Simulation summary

## La2HfRh4Si3 [P-4m2]
BEEF-vdW results
volume: 18.8 Å³ per atom

## orthorhombic Hf5ZrSn2Ge [No. 38], -1.2% uniaxial strain along [010]
GGA-PBEsol results
volume: 20.7 Å³ per atom